BaSrTe2 [P4/mmm], (110) surface, 6.8 Å film
functional: rev-vdW-DF2
remark: doubtful: it includes the strain energy of another functional's geometry
surface energy: 0.37 J/m^2

MnAu5Cu6 (001) surface [Immm], 5.9 Å thick layer
functional: DFT-PBEsol
remark: doubtful
spin polarization near E_F: -5.35 %

Ga3SiSn4Bi4 [Cm]
functional: DFT-PBEsol
atomic volume: 24.8 Å3/atom

Y8InSn5 [I-4], neutral Y-on-Sn antisite (site 2 of 2), 28-atom cell, from the pure elements
functional: DFT (LDA)
remark: doubtful: it includes the strain energy of another functional's geometry
defect formation enthalpy ΔH_f: 3.19 eV

Fr2SnI4 (100) surface [I4/mmm], 12.3 Å thick layer
functional: DFT-r2SCAN
VBM depth below vacuum: 4.77 eV

BaH4O3 [Pmc21]
functional: DFT-HSE06
computed widest DOS gap near the Fermi level E_F: 6.070 eV
computed gap between the highest occupied and lowest unoccupied levels: 6.070 eV

GaAl2BAs4 [R3m], neutral arsenic-on-aluminum antisite (As_Al) (site 2 of 2), 32-atom simulation cell
functional: SOGGA
remark: doubtful
net spin magnetisation per cell: 0.189 Bohr magnetons
maximum spin magnetic moment on a single atom: 0.025 Bohr magnetons

Sr2SnO4 [Pbam], neutral native strontium interstitial (Sr_i), 28-atom host supercell, chemical potentials taken from the elemental phases
functional: r2SCAN+rVV10
remark: doubtful: it includes the strain energy of another functional's geometry
defect formation enthalpy ΔH_f: 3.19 eV

WMoGe4 (010) surface [Cmmm], 12.3 Å thick layer
functional: DFT (LDA)
remark: doubtful: it includes the strain energy of another functional's geometry
surface energy: 1.89 J/m^2

Sc2Ni2In [P4/mbm]
functional: DFT-PBEsol
atomic volume: 16.5 Å3/atom

Co2AuCu3Sn6 [P312], substitutional nickel impurity at the cobalt site (Ni_Co) (next to 2 Cu and 6 Sn), 1 out of 6
functional: DFT-PBEsol
ΔE_sub: -0.31 eV

LaCuO2 [P63/mmc]
functional: PBEsol+U
computed widest DOS gap near the Fermi level E_F: 2.971 eV
computed gap between the highest occupied and lowest unoccupied levels: 2.971 eV

Ca2AlBiO6 [P21/c]
functional: HSEsol
computed direct gap E_g,dir: 3.451 eV

Mg2Y2Cu [Ibam], (110) surface, 11.5 Å film
functional: r2SCAN+D3(BJ)+SOC
remark: doubtful: it includes the strain energy of another functional's geometry
surface energy: 1.13 J/m^2

Cs2NaTlF6 [Fm-3m], O substituting for F, 16.7% O
functional: PBEsol+D3(BJ)
net spin magnetisation per cell: 1 Bohr magnetons
maximum spin magnetic moment on a single atom: 0.867 Bohr magnetons

Sc2CuAl [P4/mmm], neutral copper vacancy defect (Vac_Cu), 32-atom host supercell, chemical potentials taken from the elemental phases
functional: DFT-PBEsol
defect formation enthalpy ΔH_f: 1.13 eV

Sc3AlO [Pm-3m], Ga substituting for Al, 1 in 8
functional: DFT-r2SCAN
density of states within about 0.4 eV of the Fermi energy: 0.650 states/eV per atom

MgCuIn4 [I4/mcm], substitutional silver impurity at the copper site (Ag_Cu), 1 out of 4
functional: r2SCAN+SOC
remark: doubtful
density of states within about 0.4 eV of the Fermi energy: 0.283 states/eV per atom

spinel ZnGa2O4 [Fd-3m], substitutional rhodium impurity at the zinc site (Rh_Zn), doped with 25% rhodium
functional: r2SCAN+rVV10
net spin magnetisation per cell: 3 Bohr magnetons
maximum spin magnetic moment on a single atom: 2.317 Bohr magnetons

La2ScPt4Ga3 [P-4m2]
functional: DFT-PBEsol
density of states within about 0.4 eV of the Fermi energy: 0.665 states/eV per atom

HfZrAg (110) surface [I4mm], 6.8 Å thick layer
functional: r2SCAN+SOC
remark: doubtful: it includes the strain energy of another functional's geometry
surface energy: 1.96 J/m^2

HfFe5 [F-43m], substitutional aluminum impurity at the iron site (Al_Fe) (16-fold site), 1 out of 20
functional: DFT-r2SCAN
density of states within about 0.4 eV of the Fermi energy: 0.443 states/eV per atom
spin polarization near E_F: -10.78 %
net spin magnetisation per cell: 42.6 Bohr magnetons
maximum spin magnetic moment on a single atom: 3.025 Bohr magnetons

MoRuGe4 [P21/m]
functional: DFT-PBEsol
atomic volume: 15.3 Å3/atom

RbAg3S2 [C2/m], substitutional arsenic impurity at the sulfur site (As_S) (site 2 of 2), 1 out of 12
functional: DFT-PBEsol
lattice parameter along the a axis: 15.86 Å
b lattice parameter: 4.211 Å
unit-cell edge length c: 8.760 Å
average distance from the impurity site to the 4 nearest atoms: 2.549 Å
atomic volume change ΔΩ/Ω_0: 0.825 %

CuSn2GaO4 [C2/m], (100) surface, 11.3 Å film
functional: DFT-HSE06
surface energy: 0.16 J/m^2

Au2In (100) surface [Cmc21], 8.8 Å thick layer
functional: DFT-PBEsol
remark: doubtful: the cells may differ in a second way, such as a distortion that only some of them made, so their differences needn't come from the stated change
⟨d_NN⟩: 2.820 Å
geometric slab thickness excluding atomic radii: 7.157 Å
shortest interatomic distance d_min: 2.817 Å

Li2ZnSiS4 [C2]
functional: DFT-PBEsol
median energy of optical transitions: 6.620 eV

NbW4S8Se2 [Cm], sheet, 1 layer
functional: DFT-HSE06
density of states within about 0.2 eV of the Fermi energy: 0.172 states/eV per atom

SrY2F8 (001) surface [C2], 15.4 Å thick layer
functional: DFT-r2SCAN
electron affinity: 1.07 eV

La2Cu2O5 [Pbam], (100) surface, 5.4 Å film
functional: r2SCAN+SOC
surface energy: 1.61 J/m^2

AlB3As4 [R3m], (11-20) surface, 8.7 Å film
functional: SG4
electron affinity: 4.56 eV

SrMgGe [Pnma], (001) surface, 12.7 Å film
functional: DFT-r2SCAN
electron affinity: 2.13 eV